When LiGaGe2N4 (Pmn21) (temperature: 300) is calculated with Boltzmann equation in PET-MAD, on a structure that the potential relaxed and DFT didn't, the mean lattice thermal conductivity κL at 300 K (BTE, machine learning potential) is 63.09 W/m-K, the κL along the highest-κL direction (BTE, MLIP, 300 K) is 68.86 W/m-K, the lattice contribution to the thermal conductivity at 300 K, minimized over direction (Boltzmann equation, ML interatomic potential) is 52.13 W/m-K, the max/min LTC anisotropy at 300 K (MLIP-BTE) is 1.32, the average isotopically pure lattice thermal conductivity at 300 K (BTE, machine-learning potential) is 69.76 W/m-K and the average fractional linewidth Γ/ω at T = 300 K from the phonon BTE with an ML potential is 0.33 %. We ran Boltzmann equation in PET-MAD, on a structure that the potential relaxed and DFT didn't on CaNb2O4 (Pmm2) (temperature: 300) and found that its mean lattice thermal conductivity κL at 300 K (BTE, machine learning potential) is 25.49 W/m-K, its κL along the highest-κL direction (BTE, MLIP, 300 K) is 39.07 W/m-K, its lattice contribution to the thermal conductivity at 300 K, minimized over direction (Boltzmann equation, ML interatomic potential) is 9.66 W/m-K, its max/min LTC anisotropy at 300 K (MLIP-BTE) is 4.05, its average isotopically pure lattice thermal conductivity at 300 K (BTE, machine-learning potential) is 25.83 W/m-K and its average fractional linewidth Γ/ω at T = 300 K from the phonon BTE with an ML potential is 0.67 %. When BaCuO2 (P4/mmm) (temperature: 300) is calculated with Boltzmann equation in PET-OMat, on a structure that the potential relaxed and DFT didn't, the mean lattice thermal conductivity κL at 300 K (BTE, machine learning potential) is 3.58 W/m-K, the κL along the highest-κL direction (BTE, MLIP, 300 K) is 4.02 W/m-K, the lattice contribution to the thermal conductivity at 300 K, minimized over direction (Boltzmann equation, ML interatomic potential) is 2.70 W/m-K, the max/min LTC anisotropy at 300 K (MLIP-BTE) is 1.49, the average isotopically pure lattice thermal conductivity at 300 K (BTE, machine-learning potential) is 3.60 W/m-K and the average fractional linewidth Γ/ω at T = 300 K from the phonon BTE with an ML potential is 6.37 %. We ran Boltzmann equation in PET-MAD, on a structure that the potential relaxed and DFT didn't on Mg2SbN3 (C2/m, no. 12) (temperature: 300) and found that its mean lattice thermal conductivity κL at 300 K (BTE, machine learning potential) is 13.72 W/m-K, its κL along the highest-κL direction (BTE, MLIP, 300 K) is 14.72 W/m-K, its lattice contribution to the thermal conductivity at 300 K, minimized over direction (Boltzmann equation, ML interatomic potential) is 12.79 W/m-K, its max/min LTC anisotropy at 300 K (MLIP-BTE) is 1.15, its average isotopically pure lattice thermal conductivity at 300 K (BTE, machine-learning potential) is 13.93 W/m-K and its average fractional linewidth Γ/ω at T = 300 K from the phonon BTE with an ML potential is 1.40 %. We ran Boltzmann equation in PET-MAD, on a structure that the potential relaxed and DFT didn't on ZnAl4As4Se (R3m, no. 160) (temperature: 300) and found that its mean lattice thermal conductivity κL at 300 K (BTE, machine learning potential) is 23.71 W/m-K, its κL along the highest-κL direction (BTE, MLIP, 300 K) is 27.20 W/m-K, its lattice contribution to the thermal conductivity at 300 K, minimized over direction (Boltzmann equation, ML interatomic potential) is 16.74 W/m-K, its max/min LTC anisotropy at 300 K (MLIP-BTE) is 1.63, its average isotopically pure lattice thermal conductivity at 300 K (BTE, machine-learning potential) is 24.14 W/m-K and its average fractional linewidth Γ/ω at T = 300 K from the phonon BTE with an ML potential is 0.58 %. When MgZnS2 (I-42d) (temperature: 300) is calculated with Boltzmann equation in PET-MAD, on a structure that the potential relaxed and DFT didn't, the mean lattice thermal conductivity κL at 300 K (BTE, machine learning potential) is 16.92 W/m-K, the κL along the highest-κL direction (BTE, MLIP, 300 K) is 16.97 W/m-K, the lattice contribution to the thermal conductivity at 300 K, minimized over direction (Boltzmann equation, ML interatomic potential) is 16.81 W/m-K, the max/min LTC anisotropy at 300 K (MLIP-BTE) is 1.01, the average isotopically pure lattice thermal conductivity at 300 K (BTE, machine-learning potential) is 17.58 W/m-K and the average fractional linewidth Γ/ω at T = 300 K from the phonon BTE with an ML potential is 0.86 %. We ran Boltzmann equation in PET-MAD, on a structure that the potential relaxed and DFT didn't on BaTiWCo2SiAs2 (P3m1, no. 156) (temperature: 300) and found that its mean lattice thermal conductivity κL at 300 K (BTE, machine learning potential) is 6.75 W/m-K, its κL along the highest-κL direction (BTE, MLIP, 300 K) is 8.41 W/m-K, its lattice contribution to the thermal conductivity at 300 K, minimized over direction (Boltzmann equation, ML interatomic potential) is 3.42 W/m-K, its max/min LTC anisotropy at 300 K (MLIP-BTE) is 2.46, its average isotopically pure lattice thermal conductivity at 300 K (BTE, machine-learning potential) is 6.80 W/m-K and its average fractional linewidth Γ/ω at T = 300 K from the phonon BTE with an ML potential is 0.74 %. When Rb2UMoSb2O12 (P21, no. 4) (temperature: 300) is calculated with Boltzmann equation in PET-OMat, on a structure that the potential relaxed and DFT didn't, the mean lattice thermal conductivity κL at 300 K (BTE, machine learning potential) is 1.14 W/m-K, the κL along the highest-κL direction (BTE, MLIP, 300 K) is 1.20 W/m-K, the lattice contribution to the thermal conductivity at 300 K, minimized over direction (Boltzmann equation, ML interatomic potential) is 1.09 W/m-K, the max/min LTC anisotropy at 300 K (MLIP-BTE) is 1.10, the average isotopically pure lattice thermal conductivity at 300 K (BTE, machine-learning potential) is 1.14 W/m-K and the average fractional linewidth Γ/ω at T = 300 K from the phonon BTE with an ML potential is 5.10 %. When AgScTe2 (R3m, no. 160) (temperature: 300) is calculated with Boltzmann equation in PET-MAD, on a structure that the potential relaxed and DFT didn't, the mean lattice thermal conductivity κL at 300 K (BTE, machine learning potential) is 1.74 W/m-K, the κL along the highest-κL direction (BTE, MLIP, 300 K) is 2.02 W/m-K, the lattice contribution to the thermal conductivity at 300 K, minimized over direction (Boltzmann equation, ML interatomic potential) is 1.20 W/m-K, the max/min LTC anisotropy at 300 K (MLIP-BTE) is 1.68, the average isotopically pure lattice thermal conductivity at 300 K (BTE, machine-learning potential) is 1.75 W/m-K and the average fractional linewidth Γ/ω at T = 300 K from the phonon BTE with an ML potential is 4.98 %. When GdYO2H2 (P-4m2, no. 115) (temperature: 300) is calculated with Boltzmann equation in PET-OMat, on a structure that the potential relaxed and DFT didn't, the mean lattice thermal conductivity κL at 300 K (BTE, machine learning potential) is 17.81 W/m-K, the κL along the highest-κL direction (BTE, MLIP, 300 K) is 18.72 W/m-K, the lattice contribution to the thermal conductivity at 300 K, minimized over direction (Boltzmann equation, ML interatomic potential) is 15.99 W/m-K, the max/min LTC anisotropy at 300 K (MLIP-BTE) is 1.17, the average isotopically pure lattice thermal conductivity at 300 K (BTE, machine-learning potential) is 17.97 W/m-K and the average fractional linewidth Γ/ω at T = 300 K from the phonon BTE with an ML potential is 1.70 %. When CaMg2Ta6O11 (P-3m1, no. 164) (temperature: 300) is calculated with Boltzmann equation in PET-MAD, on a structure that the potential relaxed and DFT didn't, the mean lattice thermal conductivity κL at 300 K (BTE, machine learning potential) is 10.68 W/m-K, the κL along the highest-κL direction (BTE, MLIP, 300 K) is 11.13 W/m-K, the lattice contribution to the thermal conductivity at 300 K, minimized over direction (Boltzmann equation, ML interatomic potential) is 9.77 W/m-K, the max/min LTC anisotropy at 300 K (MLIP-BTE) is 1.14, the average isotopically pure lattice thermal conductivity at 300 K (BTE, machine-learning potential) is 10.88 W/m-K and the average fractional linewidth Γ/ω at T = 300 K from the phonon BTE with an ML potential is 0.87 %. When K2HgZn2SiTe6 (C2/c) (temperature: 300) is calculated with Boltzmann equation in PET-MAD, on a structure that the potential relaxed and DFT didn't, the mean lattice thermal conductivity κL at 300 K (BTE, machine learning potential) is 0.30 W/m-K, the κL along the highest-κL direction (BTE, MLIP, 300 K) is 0.35 W/m-K, the lattice contribution to the thermal conductivity at 300 K, minimized over direction (Boltzmann equation, ML interatomic potential) is 0.21 W/m-K, the max/min LTC anisotropy at 300 K (MLIP-BTE) is 1.69, the average isotopically pure lattice thermal conductivity at 300 K (BTE, machine-learning potential) is 0.31 W/m-K and the average fractional linewidth Γ/ω at T = 300 K from the phonon BTE with an ML potential is 5.71 %.